DFT results

[DFT (r2SCAN)] gallium antimonide (F-43m), shear plane (111), shear direction [1-10], remaining stresses zero: interatomic distance of the most elongated Ga-Sb neighbor pair at 17.5% applied shear strain = 2.692 Å, interatomic distance of the most elongated Ga-Sb neighbor pair at 21% applied shear strain = 2.705 Å, interatomic distance of the most elongated Ga-Sb neighbor pair at 24.5% applied shear strain = 2.718 Å, interatomic distance of the most elongated Ga-Sb neighbor pair at 28% applied shear strain = 2.731 Å, interatomic distance of the most elongated Ga-Sb neighbor pair at 31.5% applied shear strain = 2.743 Å, interatomic distance of the most elongated Ga-Sb neighbor pair at 35% applied shear strain = 2.758 Å